Computed values

Crystal	Case	Functional	Remark	Adsorption energy (negative if bound) [eV]
tricarbonyl(1,3-cyclohexadiene)ruthenium adsorbed on dried amorphous SiO2, with strained, exposed Si and 1.4 free OH per nm²	associative (non-dissociative) adsorption at 0.69 nm⁻²	rev-vdW-DF2//r²SCAN+rVV10	the same calculation in r2SCAN+rVV10 missed its lab check; one small patch, and a learned potential made the glass; the surface is metastable, as it has a lower form	-0.68
Cl2 at the mono-H-terminated Si(110) surface, one H per topmost Si	associative (non-dissociative) adsorption at 0.80 nm⁻²	rev-vdW-DF2//r²SCAN+rVV10	not checked against measurements; at best metastable, as a reacted form is lower in r2SCAN+rVV10	-0.23
AsH3/hydroxylated m-HfO2(-111), OH density 2.3 nm⁻² terminal and 2.3 nm⁻² bridging	associative (non-dissociative) adsorption at 0.76 nm⁻²	ωB97M-V//r²SCAN+rVV10	not checked against measurements	-0.73